Calculated properties

According to r2SCAN+rVV10, a surface Hf atom (bonded to 3 O, 4 F and H; 2.7 Å below the adsorbate-free surface's top heavy atom) beside intact adsorbed Si2H6 on amorphous HfO2 surface with F at an areal density of 6.7 atoms/nm² (adsorbate coverage of 0.84 per nm²) (remark: one small patch, and a learned potential made the glass; the surface is metastable, as it has a lower form) has a smallest bonded Hf–O distance of 1.97 Å, a longest Hf–O bond length of 2.03 Å, a smallest bonded Hf–F distance of 2.18 Å, a longest Hf–F bond length of 2.52 Å and a Hf-H bond distance of 2.27 Å.